Simulation summary

BiMg2VO6 in Cmcm, (010) surface, ending in 2 O over V, from the bulk band edges / DFT-r2SCAN / IP: 8.6 eV
Cl3H6O6Rb3Te(11-20) surface in R-3c, #167, Cl-terminated, with 2 Rb beneath, from the bulk band edges / DFT-r2SCAN / IP: 6.4 eV
layered perovskite potassium tetrafluoromanganate(II), (101) face, terminated by a half-occupied layer of F, with K beneath, from the bulk band edges / DFT-HSE06 / IP: 5.2 eV
InAl4Sb5 in Imm2, (010) surface, ending in AlSb over AlSb, AlSb and InSb, from the bulk band edges / r2SCAN+rVV10 / IP: 4.9 eV
GaS3Sb(111) surface in Pnma, #62, terminated by S (out of GaS), with GaS, SbS, Ga (out of GaS) and S beneath, from the bulk band edges / r2SCAN+rVV10 / IP: 6.3 eV
Cu2Li2O6Te(110) surface in C2/m, #12, O-terminated, with Cu beneath, from the bulk band edges / DFT-r2SCAN / IP: 6.1 eV
S3Sb16Se21(-112) surface in P-1, #2, Se3S-terminated, with Sb8Se6 beneath, from the bulk band edges / r2SCAN+rVV10 / IP: 5.3 eV
F12MnSb2(011) surface in P-1, #2, F-terminated, with F and F beneath, from the bulk band edges / r2SCAN+U+rVV10 / IP: 9.4 eV
zirconium tin oxide (Zr3SnO8) in P-43m, #215, (100) face, terminated by 2 O, with 2 Zr beneath, from the bulk band edges / DFT-r2SCAN / IP: 8.0 eV
SmBr3 (samarium(III) bromide) in Cmcm, #63, (010) face, Br-terminated, with 2 Br beneath, from the bulk band edges / DFT-HSE06 (remark: 4f levels left out) / IP: 7.5 eV
CuP15 in P-1, (001) surface, ending in P over 2 P, from the bulk band edges / r2SCAN+rVV10 / IP: 5.3 eV
Sr3MgTa2O9 (strontium magnesium tantalate) in P-3m1, #164, (10-10) face, terminated by a half-occupied layer of SrMgO, with 2 O beneath, from the bulk band edges / DFT-r2SCAN / IP: 5.1 eV
lithium tantalum oxide (LiTa3O8) in C2/c, #15, (110) face, O-terminated, with O beneath, from the bulk band edges / DFT-HSE06 / IP: 10.2 eV
B2CsO6Ta(010) surface in Pmn2_1, #31, O-terminated, with Cs and Ta beneath, from the bulk band edges / DFT-HSE06 / IP: 6.6 eV
hexagonal perovskite Ba5O15Ta4(01-11) surface, BaO2-terminated, with O beneath, from the bulk band edges / DFT-r2SCAN / IP: 6.0 eV
Cd2Se3TeZn2(30-1) surface in C2, #5, Cd2Se3TeZn2-terminated, with Cd2Se3TeZn2 beneath, from the bulk band edges / r2SCAN+rVV10 / IP: 5.8 eV